compound	system	theory	remark	base-10 logarithm of the oxidized-TiN-to-SiO2 uptake rate ratio at 250 °C	base-10 logarithm of the oxidized-TiN-to-SiO2 uptake rate ratio at 350 °C
TiN(111) bearing a full monolayer of O on the next N sites, one third of them capped with H, vs. amorphous SiO2 at 4.1 OH/nm²	initial uptake of Hf(NO3)4 with no inhibitor, precursor partial pressure 10 Pa	transition-state theory on rev-vdW-DF2//r2SCAN+rVV10 (no better than guessing on published processes)	this method missed its lab check on sticking probabilities; first steps on ideal surfaces, not a film's selectivity; one patch of a glass that a learned potential made; the slab has a lower form; this approach missed its lab check on selectivity; uptake on oxidised TiN is rough	0.6	0.5